surface step N(CH3)2* → CH3NCH2* + H* on the Si-terminated (011) facet of MnP-structured RhSi (axis convention b < a < c) at 12.6 Si/nm² precoverage, 1.58 nm² cell | r2SCAN+rVV10//rev-vdW-DF2 (remark: the same calculation in rev-vdW-DF2 missed its lab check on clean surfaces' barriers; the surface itself rearranges; the search may have missed a lower arrangement of the layer; the barrier may be too low, as DFT didn't follow the whole path) | barrier height from the adsorbed reactant to the transition state: 1.19 eV | reverse activation energy relative to the separately adsorbed products: 1.58 eV | ETS(covered) − ETS(clean), both relative to the gas phase: 0.37 eV
PF2* dissociation to PF* + F* at the (111) surface of platinum | RPBE//rev-vdW-DF2 | barrier height from the adsorbed reactant to the transition state: 1.25 eV
the reaction Mo(N(CH3)2)4* → Mo(CH3NCH2)(N(CH3)2)3* + H* on Si-terminated tetragonal MoSi2(112) precovered with 4.8 I per nm², 1.65 nm² cell | RPBE//rev-vdW-DF2 (remark: includes a transfer of charge that depends on the cell, and is probably overstated; the layer rearranges into a higher form than its reference, and a lower one may exist) | barrier height from the adsorbed reactant to the transition state: 2.23 eV
reaction Cu(hfac)(cod)* → Cu(hfac)* + cod* on Al/Cu-terminated θ-CuAl2(101), cod: 1,5-cyclooctadiene, hfac: hexafluoroacetylacetonate | r2SCAN+rVV10//rev-vdW-DF2 (remark: the same calculation in rev-vdW-DF2 missed its lab check; it probably has a faster way to split) | barrier height from the adsorbed reactant to the transition state: 0.58 eV | ETS − E(gas-phase reactant): -2.27 eV
the reaction BHCl* → BH* + Cl* on Rh(100) | r2SCAN+rVV10//rev-vdW-DF2 (remark: the same calculation in rev-vdW-DF2 missed its lab check) | barrier height from the adsorbed reactant to the transition state: 0.02 eV
the reaction AlI3* → AlI2* + I* on Al/Sc-terminated Al3Sc(111) precovered with 3.0 (Cp) per nm², 2.03 nm² cell | rev-vdW-DF2 (remark: this method missed its lab check on clean surfaces' barriers; an adsorbed state may be short-lived; may include a further rebuilding of the surface) | barrier height from the adsorbed reactant to the transition state: 0.50 eV
dissociation of adsorbed CH3CCHCCH3 into CH3CCHCCH2* and H* on Al-terminated Ni2Al3(10-11) | RPBE//rev-vdW-DF2 | barrier height from the adsorbed reactant to the transition state: 1.04 eV
MoO(CH2CHCH2)(ads) → MoO(ads) + CH2CHCH2(ads) on Mo(111) | rev-vdW-DF2 (remark: this method missed its lab check; DFT didn't follow the whole path) | barrier height from the adsorbed reactant to the transition state: 0.59 eV
reaction Si2Cl6* → 2 SiCl3* on Si-terminated NiSi2(111) precovered with 15.6 Si per nm², 1.15 nm² cell | optB88-vdW//rev-vdW-DF2 (remark: the same calculation in rev-vdW-DF2 missed its lab check on clean surfaces' barriers; a lower path, on which other bonds change too, may exist; only an estimate, as no saddle converged; further bonds break past the saddle) | barrier height from the adsorbed reactant to the transition state: 2.12 eV | ETS − E(gas-phase reactant): 1.51 eV
reaction Ti(N(CH3)2)3(Cp)* → Ti(N(CH3)2)3* + (Cp)* on Si-terminated C54-TiSi2(111) precovered with 8.8 Cl per nm², 1.82 nm² cell | RPBE//rev-vdW-DF2 (remark: the surface itself rearranges; the layer rearranges into a lower form than its reference; an adsorbed state may be short-lived; counts from the reactant's rearranged layer; may include a further rebuilding of the surface; a lower path may have been missed; the reactant is unbound in this method, so this means little) | barrier height from the adsorbed reactant to the transition state: 1.96 eV
reaction SiF* → F* + Si* on Si-terminated NbSi2(10-12) precovered with 13.7 Si per nm², 1.53 nm² cell | r2SCAN+rVV10//rev-vdW-DF2 (remark: the same calculation in rev-vdW-DF2 missed its lab check on clean surfaces' barriers; the surface itself rearranges; the layer has a lower arrangement that the search missed) | barrier height from the adsorbed reactant to the transition state: 0.64 eV | reverse activation energy relative to the separately adsorbed products: 1.00 eV
reaction Al(N(CH3)2)(hfac)* → Al(N(CH3)2)* + hfac* on Al/Cu-terminated η2-CuAl(001) (axes b < c < a), hfac: hexafluoroacetylacetonate | optB88-vdW//rev-vdW-DF2 (remark: the same calculation in rev-vdW-DF2 missed its lab check; the barrier may be too low, as DFT didn't follow the whole path) | barrier height from the adsorbed reactant to the transition state: 1.38 eV
CHOH* dissociation into CH* + OH* on the silicon-terminated (210) surface of HfSi (b < c < a setting) | r2SCAN+rVV10//rev-vdW-DF2 (remark: the same calculation in rev-vdW-DF2 missed its lab check) | barrier height from the adsorbed reactant to the transition state: 0.25 eV
elementary step H2O* ⟶ OH* + H* on a Ru(0001) surface precovered with hexafluoroacetylacetonate at 1.3 nm⁻², 1.59 nm² cell, hfac: hexafluoroacetylacetonate | rev-vdW-DF2 (remark: this method missed its lab check on clean surfaces' barriers; the barrier may be too high, as the path starts above the reactants' lowest state) | barrier height from the adsorbed reactant to the transition state: 1.36 eV | reverse activation energy relative to the separately adsorbed products: 1.43 eV
the reaction AlHBr* → AlH* + Br* on Al-terminated D023-ZrAl3(110) | rev-vdW-DF2 (remark: this method missed its lab check) | barrier height from the adsorbed reactant to the transition state: 0.14 eV
Ni(CH2CHCH2)2* → Ni(CH2CHCH2)(CH2CHCH)* + H* on Ni-precovered Ni/Si-terminated NiSi(111) (7.8 Ni/nm²), 1.16 nm² cell | r2SCAN+rVV10//rev-vdW-DF2 (remark: the same calculation in rev-vdW-DF2 missed its lab check on clean surfaces' barriers; an adsorbed state may be short-lived; the barrier may be far too high, as the path may not begin at the reactant's lowest pose; a lower path, on which other bonds change too, may exist) | barrier height from the adsorbed reactant to the transition state: 1.18 eV
reaction Zr(CH3)Cp2* → ZrCp2* + CH3* on Si-terminated ZrSi2(021) (axes c < a < b) | r2SCAN+rVV10//rev-vdW-DF2 (remark: the same calculation in rev-vdW-DF2 missed its lab check) | barrier height from the adsorbed reactant to the transition state: 0.65 eV
N2H4* dissociation to NH2NH* + H* on Cl/Ir(111) with 7.8 Cl atoms/nm², 1.03 nm² cell | rev-vdW-DF2 (remark: this method missed its lab check on clean surfaces' barriers; the layer rearranges into a higher form than its reference, and a lower one may exist; the barrier may be too high, as the path starts above the reactants' lowest state; the search may have missed a lower arrangement of the layer) | barrier height from the adsorbed reactant to the transition state: 1.68 eV
loss of one Cl atom from adsorbed AlCl3 to the Al/Ru-terminated RuAl(110) surface, leaving AlCl2* and Cl* | optB88-vdW//rev-vdW-DF2 (remark: the same calculation in rev-vdW-DF2 missed its lab check; it probably has a faster way to split) | barrier height from the adsorbed reactant to the transition state: 0.12 eV | ETS − E(gas-phase reactant): -2.15 eV
reaction Ta(NH2)Cp2* → Ta(NH2)(Cp)* + (Cp)* on N-terminated ε-TaN(10-11) | r2SCAN+rVV10//rev-vdW-DF2 (remark: the same calculation in rev-vdW-DF2 missed its lab check) | barrier height from the adsorbed reactant to the transition state: 0.22 eV
reaction PtCl2(CO)2* → PtCl2(CO)* + CO* on Si-terminated PtSi(011) (axes b < a < c) precovered with 5.7 Cl per nm², 1.58 nm² cell | RPBE//rev-vdW-DF2 (remark: the saddle has no imaginary mode on a rigid slab; the surface itself rearranges; the layer rearranges into a higher form than its reference, and a lower one may exist; the reactant is unbound in this method, so this means little) | barrier height from the adsorbed reactant to the transition state: 3.11 eV
reaction Hf(N(CH3)2)2Cp(NH)* → Hf(N(CH3)2)2CpN* + H* on Hf/N-terminated HfN(100) | r2SCAN+rVV10//rev-vdW-DF2 (remark: the same calculation in rev-vdW-DF2 missed its lab check) | barrier height from the adsorbed reactant to the transition state: 2.23 eV
the reaction SiCl4* → SiCl3* + Cl* on Si-terminated CoSi2(111) precovered with 5.4 Co per nm², 1.12 nm² cell | RPBE//rev-vdW-DF2 (remark: the program warned about an electronic state; the saddle is mainly another motion than the bond's breaking; the reactant is unbound in this method, so this means little) | barrier height from the adsorbed reactant to the transition state: 0.28 eV
breakup of surface-bound CH2 into an adsorbed CH fragment and one hydrogen adatom on the scandium/silicon-terminated (010) face of ScSi (c the shortest axis, b the longest) | RPBE//rev-vdW-DF2 | barrier height from the adsorbed reactant to the transition state: 1.00 eV
the reaction SiH2Cl2* → SiH2Cl* + Cl* on Si-terminated tetragonal WSi2(112) precovered with 4.8 CH3 per nm², 1.24 nm² cell | rev-vdW-DF2 (remark: this method missed its lab check on clean surfaces' barriers; the barrier may be too high, as the path starts above the reactants' lowest state; the layer rearranges into a higher form than its reference, and a lower one may exist) | barrier height from the adsorbed reactant to the transition state: 1.57 eV | ETS − E(gas-phase reactant): 1.31 eV | ETS(covered) − ETS(clean), both relative to the gas phase: 1.21 eV
the reaction CCHCHCHC* → CCHCCHC* + H* on Si-terminated TiSi(210) (axes b < c < a) | r2SCAN+rVV10//rev-vdW-DF2 (remark: the same calculation in rev-vdW-DF2 missed its lab check) | barrier height from the adsorbed reactant to the transition state: 1.21 eV